Computed values

ZnAgSrBa [R3m, rhombohedral]
functional: LDA
energy of formation: -0.15 eV/atom

strontium hafnium oxide [Cmcm, orthorhombic]
functional: N12
remark: doubtful: it includes the strain energy of another functional's geometry
energy of formation: -3.23 eV/atom
experimental value: SrHfO3 (monoclinic): formation enthalpy = -1783.6 kJ/mol (298 K)

Al3Cu2PdZrSc2 [Amm2, orthorhombic]
functional: HSE06
remark: doubtful: it relaxed to a cell whose proportions differ from the given one's by over 8%
energy of formation: -0.64 eV/atom

Nb2ScSi2 [P4/mbm, tetragonal]
functional: r2SCAN+SOC
energy of formation: -0.77 eV/atom

ordered Ta0.5Nb0.5Ru [Imma, orthorhombic]
functional: r2SCAN
energy of formation: -0.32 eV/atom

Pt3WMo2Nb6 [Immm, orthorhombic]
functional: SG4
energy of formation: -0.20 eV/atom

LaH2I [R-3m, rhombohedral]
functional: HSE06+D3(BJ)
energy of formation: -1.25 eV/atom

NiCaGeSi2 [I4mm, tetragonal]
functional: PBEsol
energy of formation: -0.54 eV/atom

WSnSrO6 [P312, trigonal]
functional: LDA
remark: doubtful: it includes the strain energy of another functional's geometry
energy of formation: -2.57 eV/atom

ZnHf4C2S [P-6m2, hexagonal]
functional: HSE06
remark: doubtful: it includes the strain energy of another functional's geometry
energy of formation: -1.04 eV/atom

V2HfSi6 [C222, orthorhombic]
functional: MS-PBEl
energy of formation: -0.38 eV/atom

Ag2BeI3Br [Cm, monoclinic]
functional: PBEsol
energy of formation: -0.58 eV/atom

hexagonal triberyllium dinitride
functional: PBEsol
energy of formation: -1.12 eV/atom
experimental value: formation enthalpy = -571.1 kJ/mol (hexagonal, 298.15 K)

Sc3CuAs2Te2 [P-4m2, tetragonal]
functional: r2SCAN
energy of formation: -0.94 eV/atom

CuPdLaY [F-43m, cubic]
functional: r2SCAN
energy of formation: -0.48 eV/atom

ScYSeS [Cm, monoclinic]
functional: PBEsol
energy of formation: -1.94 eV/atom